Calculations on the reaction O-H* + LaCp3 → O-La(C5H5)2* + CpH (LaCp3 = tris(cyclopentadienyl)lanthanum) at a full inhibitor layer of (dimethylamino)trimethylsilane (bound by SiMe3(NMe2) + H* → SiC3H9* + C2H7N; 2.8 per nm²) on a-SiO<sub>2</sub> slab with 4.1 surface OH per nm² (in-plane cell area 1.45 nm², pressure of the gas 10 Pa) with transition-state theory on rev-vdW-DF2//r2SCAN+rVV10 (remark: not checked against measurements; a spectator ligand has slipped on or left its metal; one patch of a glass that a learned potential made; the slab has a lower form; with estimated vibrations) yield a log10 of the rate constant of the reaction from the adsorbed state in s⁻¹ (250 °C) of -15.4.

Calculations on HfCl4 adsorbed on (0001) face of beta-Si<sub>3</sub>N<sub>4</sub> with a mixed termination of 6.0 Cl and 6.0 NH per square nanometre (1.50 nm² periodic slab model) with transition-state theory on HSE06-D3(BJ)//r2SCAN+rVV10 (remark: not checked against measurements) yield a log10 of the rate constant of molecular desorption in s⁻¹ (150 °C) of 11.9 and a log10 of the rate constant of molecular desorption in s⁻¹ (250 °C) of 12.7.

Calculations on the reaction [C3H7O]* + HfCl4 → Cl* + [C3H7O]HfCl3 at a full inhibitor layer of isopropanol (bound by iPrOH + OH* → C3H7O* + H2O; 5.0 per nm²) on a-HfO<sub>2</sub> slab with 6.7 surface OH per nm² (1.19 nm² periodic slab model) with r2SCAN+rVV10 (remark: not checked against measurements; one patch of a glass that a learned potential made; other bonds change too; the top may be a constrained point on the way into the layer) yield a transition-state energy (relative to the separated reactants) of 0.40 eV.

With r2SCAN+rVV10, we obtain for TiBr4 adsorbed on a full inhibitor layer of (dimethylamino)trimethylsilane (bound by SiMe3(NMe2) → SiC5H14N* + ½ H2; 1.9 per nm²) on bare Ru(0001) (1.57 nm² cell) (remark: it binds more strongly between the inhibitors; the adsorbed precursor is ionized, so this holds only at about one per cell) a shortest distance from the molecule's Br to the surface's Ru of 3.55 Å, a height of the precursor's Ti above the undisturbed layer's top heavy atom of 1.4 Å and a net Bader charge of the adsorbed molecule of -0.58 e.

Calculations on the reaction O-H* + MoCl5 → O-MoCl4* + HCl at a full inhibitor layer of trimethoxy(phenyl)silane (bound by SiPh(OMe)3 + H* → SiC8H11O2* + CH4O; 1.8 per nm²), less one molecule per cell, on a-Al<sub>2</sub>O<sub>3</sub> slab with 7.2 surface OH per nm² (1.11 nm² periodic slab model) with r2SCAN+rVV10 (remark: one patch of a glass that a learned potential made; the slab has a lower form) yield a reacting H-Cl distance at the transition state of 1.49 Å, a reacting Mo-O distance at the transition state of 1.88 Å, a reacting O-H distance at the transition state of 1.29 Å and a reacting Mo-Cl distance at the transition state of 2.84 Å.

With rev-vdW-DF2//r2SCAN+rVV10, we obtain for the reaction O-H* + HfCl4 → O-HfCl3* + HCl at a full inhibitor layer of (dimethylamino)trimethylsilane (bound by SiMe3(NMe2) + H* → SiC3H9* + C2H7N; 2.8 per nm²) on wurtzite CoO(0001) with 5.7 bridging OH per nm² (a model of cobalt's native oxide) (1.40 nm² cell) (remark: not checked against measurements; other bonds change too; the inhibitors move aside, over an unknown barrier; this method nearly closes the oxide's gap) a reaction energy (from the separated reactants to the separated products) of 0.04 eV.

With r2SCAN+rVV10, we obtain for the reaction ZnEt2 → ZnEt* + Et* (ZnEt2 = diethylzinc) at a full inhibitor layer of butanethiol (bound by BuSH → C4H9S* + ½ H2; 5.6 per nm²), less one molecule per cell, on bare TiN(100) (1.78 nm² cell) (remark: not checked against measurements; other bonds change too; the inhibitors move aside, over an unknown barrier; the reference layer relaxed to a lower form) a reaction energy (from the separated reactants to the adsorbed products) of -0.30 eV.

Calculations on tetrakis(dimethylamido)hafnium adsorbed on a full inhibitor layer of phenylphosphonic acid (bound by PhPO3H2 → PC6H6O3* + ½ H2; 2.0 per nm²), less one molecule per cell, on clean tungsten (110) surface (1.48 nm² periodic slab model) with transition-state theory on rev-vdW-DF2//r2SCAN+rVV10 (remark: not checked against measurements; with estimated vibrations) yield a Arrhenius activation energy of molecular desorption (250 °C) of 2.06 eV, a log10 of the rate constant of molecular desorption in s⁻¹ (150 °C) of -0.9, a log10 of the rate constant of molecular desorption in s⁻¹ (250 °C) of 3.8 and a log10 of the rate constant of molecular desorption in s⁻¹ (350 °C) of 7.0.

Calculations on the reaction 2 PC6H6O3* → PC6H6O2* + PC6H5O3* + HO* at a full inhibitor layer of phenylphosphonic acid (bound by PhPO3H2 → PC6H6O3* + ½ H2; 4.7 per nm²) on clean copper (111) surface (1.48 nm² periodic slab model) with transition-state theory on optB88-vdW//r2SCAN+rVV10 (remark: r2SCAN+rVV10 missed its lab check on layers' densities and losses; faster ways of decomposing weren't searched; other bonds change too; the product can fall back, so it assumes a further step that takes 1 s; the products may lie far above their lowest places; with estimated vibrations) yield a log10 of the net rate per site in s⁻¹, ignoring competing reactions (150 °C) of -25.9, a log10 of the net rate per site in s⁻¹, ignoring competing reactions (250 °C) of -20.9, a log10 of the net rate per site in s⁻¹, ignoring competing reactions (350 °C) of -17.5 and a log10 of the net rate per site in s⁻¹, ignoring competing reactions (450 °C) of -15.1.

With r2SCAN+rVV10, we obtain for the reaction RuCpEt(CO)2 → Ru(C5H5)Et(CO)* + CO* (RuCpEt(CO)2 = dicarbonyl(cyclopentadienyl)(ethyl)ruthenium) on bare Co(0001) (0.84 nm² cell) (remark: not checked against measurements) a reaction energy (from the separated reactants to the adsorbed products, with the surface annealed) of -2.75 eV.

Calculations on the reaction Ta(NtBu)(NMe2)3 → Ta(NtBu)(NMe2)2* + NMe2* (Ta(NtBu)(NMe2)3 = (tert-butylimido)tris(dimethylamido)tantalum) at a full inhibitor layer of (dimethylamino)trimethylsilane (bound by SiMe3(NMe2) → SiC5H14N* + ½ H2; 2.0 per nm²) on clean molybdenum (110) surface (1.54 nm² periodic slab model) with optB88-vdW//r2SCAN+rVV10 (remark: not checked against measurements; the inhibitors move aside, over an unknown barrier) yield a reaction energy (from the separated reactants to the adsorbed products) of 1.08 eV.

Calculations on the reaction MoOCl4 → MoOCl4 (which only trades Cl with the surface, and is left with no bond to it) on Si(100)-(2×1), with one Cl on each dimer atom (1.18 nm² cell) with rev-vdW-DF2//r2SCAN+rVV10 (remark: not checked against measurements; a product has no bond to the surface, and might desorb) yield a reaction energy (from the separated reactants to the adsorbed products) of -0.27 eV.